r2SCAN run on rhombohedral Y₂MnZrS₆ in R3, two-up, one-down spin sequence finished: net moment = 0.2 μB/atom
r2SCAN run on tetragonal Y₂Co₅P₂ in P4/mmm, (001)-plane biaxial strain: +1.5% finished: net moment = 0.2 μB/atom